Calculated properties

[HSE06 ΔSCF on r2SCAN geometries] amorphous In-Ga-Zn-O (In:Ga:Zn = 2:1:3), Zn atom (neighbours O at 1.91, 1.97 and 2.08 Å; H at 1.61 Å; nearest metal Zn at 3.03 Å; 1.61 Å from the defect) at an O vacancy holding one H (charge -1; as H on metal; the missing O was bonded to 2 In and 1 Zn; nearest metals Zn at 1.8 Å, In at 2.1 Å, In at 2.3 Å, In at 3.3 Å and In at 3.4 Å) (remark: not checked against measurements; a learned potential made the glass; metals trap two of the electrons, and in HSE06 such forms are almost never as stable as charge +1; includes a lasting rearrangement of the glass; without the cell's charged background, about 0.2 eV higher per unit of positive charge): Zn 2p core-level binding energy shift relative to the Zn average in the defect-free film = 0.40 eV
[HSE06 ΔSCF on r2SCAN geometries] amorphous In-Ga-Zn-O (In:Ga:Zn = 2:1:1), Zn atom (neighbours O at 1.87, 1.93 and 1.96 Å; nearest metal Zn at 3.13 Å; 2.93 Å from the defect) at interstitial H (charge +1; as a hydroxyl; nearest metals Zn at 2.3 Å, Ga at 2.4 Å, Zn at 2.9 Å, Zn at 3.0 Å and In at 3.0 Å) (remark: not checked against measurements; a learned potential made the glass; the structure isn't a minimum in HSE06; without the cell's charged background, about 0.2 eV higher per unit of positive charge): Zn 2p core-level binding energy shift relative to the Zn average in the defect-free film = 0.72 eV
[r2SCAN ΔSCF] amorphous InGaZnO4 of low density (5.53 g/cm³), Zn atom (neighbours O at 1.92, 1.96, 1.96 and 2.03 Å; nearest metal In at 2.91 Å), defect-free, quenched sample 2 (remark: not checked against measurements; a learned potential made the glass): Zn 2p core-level binding energy shift relative to the Zn average in the defect-free film = -0.01 eV
[HSE06 ΔSCF] amorphous Al2O3 on an amorphous InGa3Zn2O8 substrate, Zn atom (bonded to 3 O at 1.92 to 2.12 Å and 1 Cl at 2.36 Å; bonded to the added Cl; 0.2 Å into the amorphous InGa3Zn2O8 from the interface) at an O vacancy with added Cl (charge +1; 0.8 Å into the amorphous InGa3Zn2O8 from the interface) in a stack (remark: atoms' shifts narrowly missed their lab check; one small model of the interface): Zn 2p chemical shift relative to the same atom in the absence of the defect = 0.76 eV
[LAK ΔSCF on r2SCAN geometries] amorphous GaZnO_x (Ga/Zn = 1/5), Zn atom (neighbours O at 1.96, 2.02 and 2.15 Å; H at 1.62 Å; nearest metal Zn at 2.81 Å; 1.62 Å from the defect) at interstitial H (charge -1; as H on metal; nearest metals Zn at 1.6 Å, Zn at 1.7 Å, Zn at 2.2 Å, Zn at 2.8 Å and Zn at 3.2 Å) (remark: not checked against measurements; a learned potential made the glass; usually not the lowest form at this charge; includes a lasting rearrangement of the glass; without the cell's charged background, about 0.2 eV higher per unit of positive charge): Zn 2p core-level binding energy shift relative to the Zn average in the defect-free film = 0.49 eV
[r2SCAN ΔSCF] amorphous In-Ga-Zn-O (In:Ga:Zn = 5:1:6), Zn atom (neighbours O at 1.90, 1.93 and 1.93 Å; H at 1.71 Å; nearest metal In at 2.95 Å; 1.71 Å from the defect) at an O vacancy holding one H (charge -1; as H on metal; the missing O was bonded to 2 In and 2 Zn; nearest metals Zn at 1.9 Å, In at 2.1 Å, In at 2.1 Å, Zn at 2.5 Å and In at 3.2 Å) (remark: not checked against measurements; a learned potential made the glass; it may ionize in a larger cell; metals trap two of the electrons, and in HSE06 such forms are almost never as stable as charge +1; without the cell's charged background, about 0.2 eV higher per unit of positive charge): Zn 2p core-level binding energy shift relative to the Zn average in the defect-free film = 0.35 eV
[LAK ΔSCF on r2SCAN geometries] amorphous In-Zn oxide (In:Zn = 1:3), Zn atom (neighbours O at 2.00, 2.02, 2.12 and 2.39 Å; H at 1.62 Å; nearest metal Zn at 2.81 Å; 1.62 Å from the defect) at an O vacancy holding two H (charge 0; as two H on metals; the missing O was bonded to 1 In and 3 Zn; nearest metals Zn at 2.1 Å, Zn at 2.1 Å, Zn at 2.3 Å, In at 2.3 Å and Zn at 3.2 Å) (remark: not checked against measurements; a learned potential made the glass): Zn 2p core-level binding energy shift relative to the Zn average in the defect-free film = 0.34 eV
[HSE06 ΔSCF on r2SCAN geometries] amorphous In-Ga-Zn oxide (In:Ga:Zn = 1:1:2), Zn atom (neighbours O at 2.04, 2.05, 2.17, 2.27 and 2.39 Å; H at 1.82 Å; nearest metal In at 3.10 Å; 1.82 Å from the defect) at interstitial H (charge -1; as H on metal; nearest metals Zn at 1.8 Å, In at 1.9 Å, Zn at 2.9 Å, Ga at 3.0 Å and Zn at 3.2 Å) (remark: not checked against measurements; a learned potential made the glass; usually not the lowest form at this charge; without the cell's charged background, about 0.2 eV higher per unit of positive charge): Zn 2p core-level binding energy shift relative to the Zn average in the defect-free film = -0.18 eV